A neutral Va_Au center (next to 3 Ge) in Ba4Au5Ge3 [No. 8] (cell size N_atoms = 36) was studied in HSE06, where its density of states within about 0.4 eV of the Fermi level equals 0.314 states/eV per atom.